DFT results

compound & case & theory & remark & principal ⁴⁵Sc hyperfine value (smallest in size) [MHz] & principal ⁴⁵Sc hyperfine value (middle in size) [MHz] & principal ⁴⁵Sc hyperfine value (largest in size) [MHz] & core-polarization part of the isotropic ⁴⁵Sc hyperfine coupling [MHz] \\
\hline
baddeleyite-type HfO$_{2}$ & defect pair of Nb substituting for Hf and Sc substituting for Hf (NbHf–ScHf), charge +1, spin 1/2, about C1 symmetry, nucleus: Sc with 7 O at 2.12 to 2.28 Å, part of the defect, 2.19 Å from the atom with the most spin & DFT-HSE06 & transition-metal guests' couplings missed their lab check & -11.1 & -12.4 & -12.7 & 1.11 \\